First-principles data

[WC] PdSn6Se2 (P-62m): density of states within about 0.2 eV of the Fermi level = 0.419 states/eV per atom
[r2SCAN+rVV10] CrMn2S6 (C2/m): net moment = 0.91 μB/atom
[DFT-PBEsol] TaMoV2GeSi (Pm): energy of formation = -0.43 eV/atom
[DFT-PBEsol] Ga4Mn4WCr3Mo4 (P-43m): net moment = 0.49 μB/atom
[r2SCAN+D3(BJ)] HfZrSnSe6 (R-3), R-3 order with 100% unlike pairs: energy relative to the R3 order = 0.098 meV/atom
[PET-OMAD-S (machine-learned potential)] Ga7N3As3Sb (Imm2): lowest optical phonon at the zone centre (negative if imaginary) = 43.79 cm⁻¹
[DFT-PBEsol] FeO (iron(II) oxide) (P63/mmc), up-up-down spin configuration (remark: doubtful): energy relative to the parallel start = 89.10 meV per Fe atom
[HSE12s] K2SiS3 (potassium metathiosilicate) (C2/m): calculated smallest direct gap = 3.909 eV
[DFT-r2SCAN] MgCu2O3 (Cmmm): density of states within about 0.2 eV of the Fermi level = 0.365 states/eV per atom
[PET-OMAD-S (machine-learned potential)] SnLiNO (Pmmn): volume = 10.7 Å³/atom
[PET-OMat-S (machine-learned potential)] Sc4InN5 (I4/m), biaxial ε∥ = +1.5%, (001) plane: volume = 12.1 Å³/atom
[HISS] Na2NiCl5 (I4mm) (remark: doubtful: it relaxed to a cell whose proportions differ from the given one's by over 8%): calculated band gap = 1.94 eV